Computed values

Crystal, System, Functional, Remark, Result
bare rutile-type TiO2(110), "recoil ejection of O from the surface, kick along the outward normal to the O atom, which has 3 O-Ti bonds to the surface and lies 1.11 Å below the highest atom, 1.15 nm² cell at 0 K", r2SCAN molecular dynamics, not checked against measurements, "estimated residual outward kinetic energy of O after escape, for a recoil energy of 11.02 eV 0.52 eV; estimated residual outward kinetic energy of O after escape, for a recoil energy of 12.87 eV 2.59 eV"
"initially bare TiN(100), then modified (N replaced by 2 O: 8.4 per nm²)", "recoil ejection of O from the surface, kick along the outward normal to the O atom, which has 3 O-Ti bonds to the surface and lies 0.21 Å below the highest atom, 0.71 nm² cell at 0 K", r2SCAN molecular dynamics, not checked against measurements, "estimated residual outward kinetic energy of O after escape, for a recoil energy of 11.51 eV 0.42 eV; estimated residual outward kinetic energy of O after escape, for a recoil energy of 13.14 eV 2.40 eV"